Computed values

r2SCAN+rVV10 predicts that Hf3Se5SnTe3 (P3m1) has a ΔHf of -1.07 eV/atom.
rVV10 predicts that Br6K2Mo (R-3) has a ΔHf of -1.39 eV/atom.
DFT-r2SCAN predicts that Ag3GeZr2 (Pmm2) has a ΔHf of -0.18 eV/atom.
DFT-HSE06 predicts that BrF3PdRbTl (Pm) has a ΔHf of -1.77 eV/atom.
DFT-HSE06 predicts that C6La2Rh3Y (C2) has a ΔHf of -0.48 eV/atom.
optB88-vdW gives AgCd2Ga (R3m) (remark: doubtful: it includes the strain energy of another functional's geometry) a ΔHf of 0.02 eV/atom.
DFT-r2SCAN gives GaAl5SbAs5 (P3m1) a ΔHf of -0.51 eV/atom.
DFT-PBEsol gives AlMo2W (Ama2) a ΔHf of -0.19 eV/atom.
In experiments on Li2SiF6 (P321), the formation enthalpy is -704.4 kcal/mol (298 K). DFT-PBEsol predicts that lithium fluorosilicate (P-31m) has a ΔHf of -3.13 eV/atom.
AM05 predicts that Rh2W (Cmcm) has a ΔHf of -0.27 eV/atom.
DFT-r2SCAN gives BiF6K2 (P-3m1) a ΔHf of -2.61 eV/atom.
GAM gives La4P3Se (I4/mmm) a ΔHf of -1.25 eV/atom.
SevenNet-l3i5 (machine-learned potential) predicts that Al4RuTi (Amm2) has a ΔHf of -0.49 eV/atom.
DFT-r2SCAN predicts that Ag3NbS2TeSe (Cm) has a ΔHf of -0.50 eV/atom.
SevenNet-0 (machine-learned potential) predicts that BaBiO6SrTa (Cm) has a ΔHf of -2.58 eV/atom.
DFT-r2SCAN gives AgAuCuSbSe4 (I-4) a ΔHf of -0.10 eV/atom.
OFR2 gives CRuVW (P-6m2) a ΔHf of -0.24 eV/atom.
DFT-r2SCAN gives CNRu2Ta2 (Pm) a ΔHf of -0.27 eV/atom.
DFT-r2SCAN predicts that ordered W0.5Mo0.5O3 (R3m) has a ΔHf of -2.17 eV/atom.
MACE-MPA-0 (machine-learned potential) predicts that CuInY (P6_3/mmc) has a ΔHf of -0.37 eV/atom.
MACE-MPA-0 (machine-learned potential) predicts that Fe3Ni2Pt (Cmmm) has a ΔHf of -0.11 eV/atom.
DFT-r2SCAN predicts that ordered Ba2Zn0.75Cd0.25 (C2/m) has a ΔHf of -0.17 eV/atom.
DFT-HSE06 predicts that Nb2CSb MAX phase (P63/mmc) has a ΔHf of -0.55 eV/atom.
DFT-PBEsol predicts that In4Pt (Pm-3m) has a ΔHf of -0.07 eV/atom.
DFT (LDA) predicts that ordered BaS0.2Se0.8 (Immm) has a ΔHf of -2.25 eV/atom.
DFT-r2SCAN gives Ag3Ba2Ca6Zn (I4mm) a ΔHf of -0.16 eV/atom.
DFT-r2SCAN predicts that Cs2MgPbSe4 (I-42m) has a ΔHf of -1.07 eV/atom.
DFT-HSE06 gives Au2CdNb (P4/mmm) a ΔHf of -0.16 eV/atom.
DFT-r2SCAN gives C4NbSiTi2 (P3m1) a ΔHf of -0.21 eV/atom.
DFT-r2SCAN gives BaPt3 (R-3m) a ΔHf of -0.72 eV/atom.
PBEsol+D3(BJ) gives AlO3Si (P-31m) (remark: doubtful: it includes the strain energy of another functional's geometry) a ΔHf of -2.67 eV/atom.
AM05 predicts that ordered Cs0.25Rb0.25K0.5Br (P2/m) (remark: doubtful: it includes the strain energy of another functional's geometry) has a ΔHf of -1.79 eV/atom.